According to r2SCAN ΔSCF on r2SCAN+rVV10 geometries, a surface Mo atom (bonded to 2 O and 10 Mo, and to C of the adsorbate; 1.0 Å below the adsorbate-free surface's top heavy atom) beside reacted Hf(MeCp)2Me(OMe) (split into C13H17HfO (on Mo and O) and CH3 (on Mo)) on Mo(110), with half a layer of O in threefold hollows (2×1) (coverage 0.55 per nm²) (remark: its lab check passed, but had no case like this; other products may be lower) has a Mo 3d5/2 BE (vs. EF, one-point calibration to experiment) of 228.38 eV, a Mo 3d5/2 relative binding energy (substrate line set to zero) of 0.48 eV, an initial-state contribution to the Mo 3d5/2 core-level shift relative to the substrate peak of 0.56 eV and a final-state contribution to the Mo 3d5/2 core-level shift relative to the substrate peak of -0.08 eV.